Simulation summary

DFT-HSE06 gives C3H5N5 (P21/c) a calculated least direct gap of 4.93 eV and a calculated band gap with spin-orbit coupling of 4.93 eV.
DFT-HSE06 predicts that LaBiO3 (No. 15) has a calculated least direct gap of 4.31 eV, a calculated band gap with spin-orbit coupling of 4.18 eV and a calculated least direct gap with spin-orbit coupling of 4.18 eV.
DFT-HSE06 gives ZnCoF5 (C2/c) a calculated least direct gap of 3.91 eV.
DFT-HSE06 predicts that CaBi2Se4 (No. 63) has a calculated least direct gap of 1.33 eV, a calculated band gap with spin-orbit coupling of 0.35 eV and a calculated least direct gap with spin-orbit coupling of 0.35 eV.